| compound | system | theory | remark | Ni 2p3/2 binding energy (referenced to the Fermi level, calibrated to one measured line) [eV] |
|---|---|---|---|---|
| clean NiSi(010) surface (indexed in Pnma with b as the shortest axis) | surface Ni atom (bonded to 4 Si, and to O of the adsorbate; 0.2 Å above the adsorbate-free surface's top heavy atom) beside intact adsorbed Ti(OiPr)4, θ = 0.44 nm⁻² | PBEsol ΔSCF on r²SCAN+rVV10 geometries | its lab check passed, but had no case like this; the thin slab distorts; the surface is metastable, as it has a lower form; partly dissociated, with a bond stretched by over 18%; its calibration, in a metal, may not carry over | 852.96 |
| uncovered (111) face of nickel | surface Ni atom (bonded to 9 Ni, and to Mo of the adsorbate; 0.1 Å below the adsorbate-free surface's top heavy atom) beside reacted MoO2Cl2 (split into ClMoO2 (on Ni) and Cl (on Ni)), θ = 1.20 nm⁻² | r²SCAN ΔSCF on r²SCAN+rVV10 geometries | its lab check passed, but had no case like this; its calibration, in a metal, may not carry over; other products may be lower; about the mean of a spin-split line | 852.80 |